Task: estimate the r2SCAN result for MoCo5Al2 in R-3m (remark: doubtful).
Answer: volumetric mass density 7.674 g/cc, average nearest-neighbour interatomic distance 2.459 Å, cell parameter a 4.084 Å, c 19.98 Å and mean distance between the molybdenum site and the 8 closest atoms 2.526 Å